Computed values

[harmonic transition-state theory on optB88-vdW//rev-vdW-DF2] the reaction Rh(hfac)(CO)* → Rh(CO)* + hfac* on Rh(111), hfac: hexafluoroacetylacetonate (remark: the same calculation in rev-vdW-DF2 missed its lab check on barriers): log10 of the rate constant of the forward reaction in s⁻¹ at 200 °C = 5.1, log10 of the rate constant of the forward reaction in s⁻¹ at 300 °C = 6.4, log10 of the rate constant of the forward reaction in s⁻¹ at 400 °C = 7.4, log₁₀(k_−1/s⁻¹), reverse step, per site with θ = 1 for each reacting adsorbate, T = 300 °C = 8.7